Calculated properties

hexagonal La₂IrSi₃ (space group P6/mmm), 193Ir Mössbauer spectroscopy
functional: r2SCAN
iridium quadrupole splitting Δ: 6.75 mm/s
electric field gradient Vzz at Ir: 43.8 ×10²¹ V/m²
(Vxx − Vyy)/Vzz at the Ir site: 0.00

cubic TaMnCoGa (space group F4̄3m)
functional: GW (G₀W₀@HSE06)
calculated Eg (direct): 0.79 eV
VBM quasiparticle weight Z: 0.75
calculated electronic band gap Eg with SOC included: 0.62 eV
calculated minimum direct band gap with spin-orbit coupling: 0.74 eV

BaMgCuGa (space group R3m)
functional: r2SCAN
electric field gradient Vzz at Ba: -14.8 ×10²¹ V/m²
(Vxx − Vyy)/Vzz at the Ba site: 0.00
modulus of the barium nuclear quadrupole coupling e²Qq/h: 84.5 MHz
Ba NQR frequency ν_NQR (highest line): 42.2 MHz
electric field gradient Vzz at Mg: 3.14 ×10²¹ V/m²
(Vxx − Vyy)/Vzz at the Mg site: 0.00

scheelite LuNbO₄ (space group I4₁/a), W substituting for Nb (W_Nb), in the growth that favours it most
functional: r²SCAN with HSE06 band edges
remark: further charges may be stable
defect formation energy with EF halfway between the VBM and CBM: -0.84 eV